Calculated properties

Q: What does ωB97X-D3(BJ) give for gaseous Ti(NMe2)3(OSiH3)⁺ (doublet, cation of: tris(dimethylamido)(siloxo)titanium)?
A: The highest dimethylamido-group spin population (Hirshfeld) is 0.91 and the Hirshfeld spin population on the siloxo ligand is 0.00.